DFT results

Compound, Symmetry, Case, Theory, Remark, Result
a-InGaO (In:Ga = 3:1), -, "In atom (bonded to 6 O; 3.61 Å from the defect) at an O vacancy (charge 0; the missing O was bonded to 2 In and 1 Ga; nearest metals Ga at 1.6 Å, In at 2.2 Å, In at 2.6 Å, Ga at 3.0 Å and In at 3.6 Å)", LAK on r²SCAN geometries, "such values missed their lab check, which had only other elements; a learned potential made the glass", ¹¹⁵In C_Q -99 MHz
a-SiO2 with a surface OH coverage of 4.1 per nm², -, "reaction O-H* + HfCp(NMe2)3 → O-Hf(C5H5)(NMe2)2* + HNMe2 (HfCp(NMe2)3 = (cyclopentadienyl)tris(dimethylamido)hafnium) at a full inhibitor layer of 1,2,4-triazole (bound by triazole + OH* → C2H2N3* + H2O; 3.4 per nm²), 1.45 nm² cell", HSE06-D3(BJ)//r²SCAN+rVV10, not checked against measurements; one patch of a glass that a learned potential made; the slab has a lower form, reaction energy between isolated reactants and isolated products -0.05 eV
gas-phase dissociative ionization e⁻ + SnMe3(NC4H8) → SnMe2(NC4H8)⁺ + CH3 + 2 e⁻, -, ligand: pyrrolidino, r²SCAN-D4//ωB97X-D3(BJ), not checked against measurements, thermochemical threshold at 0 K 8.47 eV
a-InZnO (In:Zn = 1:3), -, "O atom (neighbours Zn at 1.94 Å (which has 4 O), Zn at 1.98 Å (4 O), Zn at 1.99 Å (5 O), Zn at 2.15 Å (4 O); 3.55 Å from the defect) at an O vacancy (charge 0; the missing O was bonded to 4 Zn; nearest metals Zn at 1.5 Å, Zn at 1.9 Å, Zn at 2.2 Å, Zn at 2.3 Å and Zn at 3.3 Å)", r2SCAN, not checked against measurements; a learned potential made the glass; includes a lasting rearrangement of the glass; with the core hole its sign may differ, "ΔEB(O 1s, initial state) with respect to the pristine-film O average -0.13 eV; defect-induced initial-state shift in the O 1s binding energy of the same atom -0.32 eV"
bimolecular gas-phase abstraction step CH3 + WF6 → CH3F + WF5, -, -, PW6B95-D3(BJ)//ωB97X-D3(BJ), the same calculation in ωB97M-V missed its lab check on activation energies; strong spin-orbit coupling is left out, enthalpic barrier at 298 K from infinitely separated reactants along the doublet reaction path 47.6 kJ mol⁻¹
dissociative ionization of gas-phase WOS2 by electron impact to give WS2⁺ + O + 2e⁻, -, -, B2GP-PLYP-D3(BJ)//ωB97X-D3(BJ), not checked against measurements; spin-contaminated, thermochemical threshold at 0 K 14.80 eV
gaseous Ni(NMe2)2, -, name: bis(dimethylamido)nickel, ωB97X-D3(BJ), a ground state's spin is unsure, Hirshfeld charge on Ni 0.35 e; q_Hirshfeld per NMe2 ligand -0.18 e; Hirshfeld Nα − Nβ for the Ni atom 1.50; spin population per NMe2 group (Hirshfeld) 0.25
Si, -, "Au-Te pair (Au_{Si}–Te_{Si}), net spin 2 μB at charge +1 and 1 μB at charge 0", DD-r²SCAN, the spin is unsure; such values missed their lab check, "vertical emission energy for radiative electron capture at charge state +1 0.53 eV; vertical photoionization energy for electron emission from charge state 0 0.84 eV; vertical emission energy for recombination of a valence band hole with the defect in charge state 0 0.31 eV; vertical optical ionization energy, hole to the valence band, initial charge state +1 0.62 eV"
a-HfO2 with a surface OH coverage of 6.7 per nm², -, "reaction O-H* + Hf(NMe2)4 → O-Hf(NMe2)3* + HNMe2 (Hf(NMe2)4 = tetrakis(dimethylamido)hafnium) at a full inhibitor layer of trichloro(propyl)silane (bound by Si(nPr)Cl3 + H* → SiC3H7Cl2* + HCl; 2.5 per nm²), less one molecule per cell,, 1.19 nm² cell, gas at 10 Pa", transition-state theory on optB88-vdW//r²SCAN+rVV10, "not checked against measurements; a surface atom is drawn up, over an unknown barrier; from a constrained structure, not a true saddle; one patch of a glass that a learned potential made; the top may be a constrained point on the way into the layer; with estimated vibrations", "lg(r_net / s⁻¹) per site, competing pathways excluded, T = 150 °C -4.1; lg(r_net / s⁻¹) per site, competing pathways excluded, T = 250 °C -4.4; lg(r_net / s⁻¹) per site, competing pathways excluded, T = 350 °C -4.5"
amorphous indium gallium zinc oxide with an atomic ratio of In:Ga:Zn = 1:3:2, -, "Ga atom (neighbours O at 1.83, 1.85 and 1.92 Å; H at 1.57 Å; nearest metal Ga at 2.88 Å; 1.57 Å from the defect) at an O vacancy holding one H (charge -1; as H on metal; the missing O was bonded to 1 In and 3 Ga; nearest metals Ga at 1.8 Å, Ga at 2.2 Å, In at 2.2 Å, Ga at 2.4 Å and Ga at 3.0 Å)", HSE06 on r²SCAN geometries, "such values missed their lab check; a learned potential made the glass; metals trap two of the electrons, and in HSE06 such forms are almost never as stable as charge +1; includes a lasting rearrangement of the glass", C_Q(⁷¹Ga) 21.0 MHz; EFG asymmetry parameter η 0.48
CO2 adsorbed on Al/Ir-terminated IrAl(110), -, -, rev-vdW-DF2, -, ΔZPE of adsorption 0.02 eV; adsorbate net charge from Bader charge analysis -1.36 e; work function shift on adsorption at 1 adsorbate per 1.02 nm² 0.40 eV; highest adsorbate normal-mode frequency (harmonic approximation) 1297 1/cm
amorphous indium gallium zinc oxide with an atomic ratio of In:Ga:Zn = 3:1:2, -, "O atom (bonded to 4 In; 2.93 Å from the defect) at an O vacancy holding one H (charge +1; as H on metal; the missing O was bonded to 3 In and 1 Zn; nearest metals Zn at 2.0 Å, In at 2.2 Å, In at 2.5 Å, In at 2.5 Å and In at 3.6 Å)", r2SCAN, such values missed their lab check; a learned potential made the glass, ¹⁷O C_Q 1.47 MHz; EFG asymmetry parameter η 0.79
cubic Al3Sc, "Pm-3m, cubic", "unsupported (111) film with a thickness of 0.24 nm, made, 1 atomic layer, 300 K, current along [10-1]", RPBE on rescaled r²SCAN geometries, not checked against measurements, conductance per unit width in the ballistic limit (Fermi energy shifted by -0.2 eV) 3.80 G₀/nm; conductance per unit width in the ballistic limit (Fermi energy shifted by -0.1 eV) 3.17 G₀/nm; conductance per unit width in the ballistic limit (Fermi energy shifted by +0.1 eV) 1.67 G₀/nm; conductance per unit width in the ballistic limit (Fermi energy shifted by +0.2 eV) 1.64 G₀/nm
non-crystalline InGaZnO4 formed by cooling at 3 kelvin per picosecond, -, "O atom (neighbours Ga at 1.93 Å (which has 4 O), Zn at 1.93 Å (4 O), In at 2.10 Å (5 O), Zn at 2.34 Å (5 O); H at 2.04 Å; 1.78 Å from the defect) at an O vacancy holding one H (charge -1; as H on metal; the missing O was bonded to 1 In, 1 Ga and 2 Zn; nearest metals Ga at 1.2 Å, Ga at 1.7 Å, Ga at 2.8 Å, Zn at 3.0 Å and In at 3.3 Å)", r²SCAN ΔSCF, "not checked against measurements; a learned potential made the glass; it may ionize in a larger cell; metals trap two of the electrons, and in HSE06 such forms are almost never as stable as charge +1; without the cell's charged background, about 0.2 eV higher per unit of positive charge", "EB(O 1s) − ⟨EB(O 1s, defect-free film)⟩ -0.72 eV"
gas-phase dissociation PMe⁺ → P⁺ + CH3, -, -, ωB97M-V//ωB97X-D3(BJ), not checked against measurements, dissociation energy at 0 K 4.38 eV
rutile-structured TiO2, -, "(001) film at +1% biaxial strain, space group P42/mnm, the ideal rutile cell's axes a ≤ b, single domain at 0 K and fixed strain", LDA, the same calculation in r2SCAN+rVV10 missed its lab check; undoped rutile TiO2 comes out much too soft, effective dielectric constant perpendicular to the film plane over a ±1 MV/cm field range 328; induced out-of-plane polarisation at a field of 1 MV/cm 28.95 μC/cm²; energy-storage density W at 1 MV/cm normal to the film 11.74 J/cm³
polar Pca2₁ Hf0.5Zr0.5O2 with cation-site Sc and anion-site F fractions of 6.25% and 3.12% respectively, -, "stress-free, one quasi-random Hf15Zr15Sc2O62F2 cell, single domain, axis 1 the long one and 3 along the polarization as counted from fluorite", HSE06, not checked against measurements, piezoelectric modulus e33 -1.24 C/m2; piezoelectric modulus e31 -1.89 C/m2; piezoelectric modulus e32 -1.55 C/m2; piezoelectric modulus e15 -0.34 C/m2; piezoelectric modulus e24 0.52 C/m2
the reaction Mo(PhMe)2(g) + 14 H2O(g) → Mo(s) + 14 CO(g) + 22 H2(g), -, -, ωB97M-V with measured sublimation enthalpies, this method missed its lab check, ΔHr at 298 K 16.59 eV
the gas-phase dissociative electron attachment e⁻ + CH2=C=CH2 → CH2C≡CH⁻ + H, -, parent molecule: allene, r²SCAN-D4//ωB97X-D3(BJ), not checked against measurements, thermochemical threshold at 0 K 2.87 eV
gas-phase reaction Ir(MeCp)(cod) → Ir(cod) + MeCp, -, "cod: 1,5-cyclooctadiene", rev-vdW-DF2//PBE0-D3(BJ), not checked against measurements, reaction enthalpy at 298 K 434.7 kJ mol⁻¹
amorphous In-Ga-Zn oxide (In:Ga:Zn = 1:3:6), -, "O atom (neighbours Ga at 1.82 Å (which has 3 O), Zn at 1.88 Å (3 O), Zn at 1.90 Å (4 O); 2.79 Å from the defect) at an O vacancy (charge +1; the missing O was bonded to 2 Ga and 1 Zn; nearest metals Ga at 1.7 Å, Ga at 1.7 Å, Zn at 2.0 Å, Zn at 3.1 Å and Zn at 3.5 Å)", r2SCAN, not checked against measurements; a learned potential made the glass; this form is never the stable one in HSE06, A_iso(¹⁷O) -66.2 MHz; ¹⁷O HFC tensor principal value of least magnitude -55.8 MHz; intermediate-magnitude principal value of the ¹⁷O hyperfine tensor -56.4 MHz; largest-magnitude principal value of the ¹⁷O hyperfine tensor -86.6 MHz
the reaction CH3I* → CH3* + I* on Ru(0001), -, -, r²SCAN+rVV10//rev-vdW-DF2, the same calculation in rev-vdW-DF2 missed its lab check, "Ea from the adsorbed reactant 0.33 eV; transition-state level on the energy profile, with the gas-phase reactant as zero -1.16 eV"
"Zn and Zr co-doped wurtzite AlN (8.33% and 8.33% of cation sites, respectively)", -, "(0001) film at -1% biaxial strain, one quasi-random Al40Zn4Zr4N48 cell", r²SCAN+rVV10, not checked against measurements, static dielectric tensor component ε11 = ε22 at constant strain (3 ∥ c) 8.71; static k value along c at fixed strain 11.40
dissociation of adsorbed cyclo[CH(SiCl2)CHCHCHCH] into adsorbed Cp and adsorbed SiCl2 on Si-terminated C54-TiSi2(111), -, -, rev-vdW-DF2, -, "length of the breaking Si-C bond in the transition state 2.59 Å; ν‡ (magnitude of the imaginary frequency, fixed slab) 107 1/cm; net QTAIM charge on the adsorbate in the transition state -0.66 e; zero-point energy correction to the forward activation energy -0.03 eV"